Computed values

Within r2SCAN+rVV10, polar orthorhombic (Pca21) ZrO2 with Sr on 3.12% of the cation sites and compensating vacancies on 1.56% of the O sites (clamped to the polar phase's (001) plane at -1% biaxial strain, in its own lowest orientation, one quasi-random Zr31SrO63 cell) is found to have a V per cation of 33.70 Å^3 and an in-plane film stress, averaged over the two in-plane directions (tensile > 0) of -4.5 GPa.

Within DD-PBE0, O vacancy in low-density a-InGaZnO4 (density 5.24 g/cm³) (simulation cell of 168 atoms, sample ID 1, Fermi level at the conduction band bottom, energies vs. ½O2) (remark: a learned potential made the glass; not checked against measurements; corrected for the glass's own relaxation) is found to have an E_f + E_m (lowest formation energy, long-range migration barrier), q = +2 of 5.29 eV.

Within PBE0-D3(BJ)//ωB97X-D3(BJ), the gas-phase dissociative electron attachment e⁻ + Ir(C5Me5)(CO) → Ir(C5Me5)⁻ + CO (remark: not checked against measurements; a ground state's spin is unsure) is found to have an E_th (thermochemical, 0 K) of 2.26 eV.

Within ωB97M(2)//PBE0-D3(BJ), the gas-phase reaction Rh(cod)Cp → Rh(cyclo[CH2CH2CHCHCH2CHCHCH]) + CpH (cod: 1,5-cyclooctadiene) (remark: not checked against measurements; a ground state's spin is unsure) is found to have a ΔH_rxn at 298 K of 412.6 kJ/mol.

the gas-phase reaction HfI4 + SiH3OH → Hf(OSiH3)I3 + HI (second reactant: a molecular model of a lone silanol, in its smallest model; surface modeled: silica) was studied in ωB97M-V//ωB97X-D3(BJ), where its Eckart tunnelling factor κ at 100 °C for the highest TS equals 1, its Eckart tunnelling factor κ at 200 °C for the highest TS equals 1, its Eckart tunnelling factor κ at 300 °C for the highest TS equals 1 and its Eckart tunnelling factor κ at 400 °C for the highest TS equals 1.

An O atom (neighbours Zn at 1.96 Å (which has 4 O), In at 2.08 Å (5 O), In at 2.11 Å (5 O); 2.92 Å from the defect) at an O vacancy (charge +1; the missing O was bonded to 3 In; nearest metals In at 1.5 Å, In at 1.9 Å, In at 3.4 Å, Zn at 3.5 Å and In at 3.5 Å) in amorphous In-Zn oxide (In:Zn = 2:1) was studied in DFT-r2SCAN (remark: not checked against measurements; a learned potential made the glass; it may ionize in a larger cell; this form is never the stable one in HSE06), where its isotropic ¹⁷O hyperfine constant a_iso equals -21.4 MHz, its principal value of A(¹⁷O) with the smallest magnitude equals -14.9 MHz, its intermediate-magnitude principal value of the ¹⁷O hyperfine tensor equals -15.2 MHz and its ¹⁷O hyperfine tensor eigenvalue of greatest magnitude equals -34.0 MHz.

Ru3Al2B2 [Cmmm, no. 65] (at the r2SCAN equilibrium geometry, lattice constants ordered c < a < b) was studied in DFT-HSE06, where its areal ballistic conductance for transport normal to the (001) plane equals 0.560 ×10¹⁵ S/m², its areal ballistic conductance for transport normal to the (100) plane equals 0.494 ×10¹⁵ S/m², its areal ballistic conductance for transport normal to the (010) plane equals 0.303 ×10¹⁵ S/m², its areal ballistic conductance for transport normal to the (110) plane equals 0.488 ×10¹⁵ S/m², its areal ballistic conductance for transport normal to the (101) plane equals 0.531 ×10¹⁵ S/m² and its areal ballistic conductance for transport normal to the (011) plane equals 0.558 ×10¹⁵ S/m².

An F atom (in F4Mo; bonded to Mo; one of 3 alike) of reacted MoF6 (split into F4Mo (on Mo and O) and 2 × F (on Mo)) on Mo(110), with half a layer of O in threefold hollows (2×1) (coverage 0.89 per nm²) was studied in RPBE ΔSCF on r2SCAN+rVV10 geometries (remark: its lab check passed, but had no case like this; other products may be lower), where its binding energy of the F 1s photoemission line (zero at the Fermi level, calibrated using one measured line) equals 683.78 eV.